First-principles data

- Ni3Ga2Al (space group P-3m1, #164), (10-10)-oriented surface, t_film = 10.5 Å: DFT (PBEsol) surface energy per unit area 1.78 J m-2
- AgZn2Ga (space group P4/mmm, #123), (110)-oriented surface, t_film = 4.8 Å: r2SCAN+D4+SOC surface energy per unit area 0.67 J m-2
- Zr3Co2Cu3 (space group P-62m, #189), (10-10)-oriented surface, t_film = 17.0 Å: DFT (PBEsol) surface energy per unit area 2.32 J m-2
- In2HfSiO7 (space group Cm), (010) surface, 13.2 Å film: HSE06 hybrid DFT surface energy per unit area 1.04 J m-2